| Formula | Symmetry | Case | Functional | Remark | E_f [eV atom⁻¹] | experiment |
|---|---|---|---|---|---|---|
| In4Al2B2Sb7As | Amm2, #38 | - | MACE-MPA-0 (machine-learned potential) | - | 0.1 | - |
| ordered HfTe0.5Se1.5 | P3m1, #156 | - | PBE+D3(BJ) | - | -1.2 | - |
| Zn3Ge | I4/mmm, #139 | - | GGA-PBE | - | 0.1 | - |
| L12 Fe3Pt | - | - | SevenNet-l3i5 (machine-learned potential) | - | -0.2 | - |
| Cd4ZnHgTe6 | Pm, #6 | - | PBEsol+D3 | - | -0.2 | - |
| chromium(III) chloride | - | two-dimensional (2D) nanosheet | GGA-PBEsol | - | -1.2 | - |
| Al3NPSb | Cm | - | MACE-MPA-0 (machine-learned potential) | doubtful: it relaxed to a cell whose proportions differ from the given one's by over 8% | -0.5 | - |
| VWSi4 | C2/m, #12 | - | GGA-PBE | - | -0.4 | - |
| Mg3ZnCd2S3Se3 | P31m | - | PBEsol+D3(BJ) | doubtful: it includes the strain energy of another functional's geometry | -1.0 | - |
| ordered In0.75Al0.25Sb0.75P0.25 | Pmm2, #25 | - | MACE-MPA-0 (machine-learned potential) | - | -0.2 | - |
| Hf4CN3 | Pm-3m | - | PET-MAD-S 1.6 (machine-learned potential) | - | -1.8 | - |
| Be9Mg2Ga | P-62m, #189 | - | PET-OMAD-S (machine-learned potential) | - | 0.3 | - |
| Ni7Si4 | P-6m2 | - | rSCAN | - | -0.4 | - |
| ordered Si1.5Ge0.5C | Imm2, #44 | - | RPBE+D3 | doubtful: it includes the strain energy of another functional's geometry | 0.1 | - |
| InGa2N3 | Cmc2_1, #36 | - | PBE+D3 | - | -0.3 | - |
| 2H-zinc sulfide | - | - | GGA-PBEsol | - | -0.8 | ZnS (phase not stated): formation enthalpy -48.5 kcal/mol (298 K) |
| Mg2Cd2HgTe5 | C2 | - | PET-OMat-S+D3(BJ) (machine-learned potential) | - | -0.5 | - |
| Sr3CdFe2O6 | C2/m, #12 | - | revPBE | doubtful: it includes the strain energy of another functional's geometry | -1.8 | - |
| CeRuPO | P4/nmm, #129 | - | GGA-PBEsol | - | -2.1 | - |
| Ti5AlI2 | I4/mmm, #139 | two-dimensional (2D) nanosheet, 1-layer-thick film | optB88-vdW | doubtful: it includes the strain energy of another functional's geometry | -0.4 | - |
| FeCu5PtNi | Amm2, #38 | - | GGA-PBEsol | - | 0.0 | - |
| ZrSnGeSiO8 | Imm2, #44 | - | MACE-MPA-0 (machine-learned potential) | - | -2.3 | - |
| ordered Mg1.5Cd0.5H3F | Amm2, #38 | - | GGA-PBEsol | - | -0.9 | - |
| Hf2ZrS6 | C2/m, #12 | - | PBE+rVV10L | doubtful: it includes the strain energy of another functional's geometry | -1.6 | - |